Computed values

DFT-PBEsol run on ordered Hf0.5Zr0.5Se2 [I-4m2], at 1.5 GPa finished: lowest zone-center optical phonon frequency (negative if imaginary) = 27.11 cm-1
PET-MAD-S 1.6 (machine-learned potential) run on ordered Cd0.5Mg0.5S0.5Te0.5 [R3m], +2% biaxial strain in the (10-10) plane finished: strain energy = 5.313 meV/atom, average of the two in-plane principal stresses (tension taken as positive) = 1.451 GPa
DFT-PBEsol run on ZrTiO4 [I-4m2], -3% biaxial strain in the (001) plane, other dimensions held finished: strain energy = 36.52 meV/atom, average of the two in-plane principal stresses (tension taken as positive) = -16.27 GPa
revTPSS run on HfTaNb2N4 [P2/m], at 5 GPa finished: density of states within about 0.2 eV of the Fermi energy = 0.385 states/eV per atom
r²SCAN+D3(BJ)-ATM+SOC run on ordered W0.25Mo0.75S2 [Pmm2], +3.6% shear strain between [100] and [010] finished: calculated bandgap = 0.86 eV
DFT-PBE run on Cu3TeS3Cl [R3m], -0.8% biaxial strain in the (10-10) plane (remark: doubtful) finished: static εr = 13.3
DFT (LDA) run on Y2NiO4 [I4/mmm] finished: magnetic moment = 0.08 μB/atom
PET-OMat-S (machine-learned potential) run on TaMnB4 [Pmmm] finished: average volume per atom = 8.6 Å3/atom
optB88-vdW run on In3As2Sb [Imm2] finished: average volume per atom = 31.6 Å3/atom
MEAM (force field) run on Fe2Co2Ni [R3m], -1.5% biaxial strain in the (0001) plane finished: strain energy = 5.885 meV/atom, average of the two in-plane principal stresses (tension taken as positive) = -5.724 GPa
DFT-PBEsol run on hexagonal yttrium orthoaluminate [P6_3/mmc] (remark: without LO-TO splitting) finished: highest-frequency Γ mode without LO–TO splitting = 849 cm-1
r²SCAN+rVV10 run on ordered Zr0.5Hf0.5O2 [P-4m2], +1.2% uniaxial strain along [110] finished: calculated bandgap = 4.68 eV